- Ni5GaP [P4/mmm], +1.6% biaxial strain in the (100) plane, other dimensions held: r²SCAN mean nearest-neighbor separation 2.321 Å, shortest bond length from P to its first coordination sphere 2.225 Å, longest P bond length in the first coordination shell 2.245 Å
- Sc6NiPt3Cu6 [P-6], at 1.5 GPa: r²SCAN D(E) averaged from about 0.4 eV below to about 0.4 eV above E_F 0.646 states/eV per atom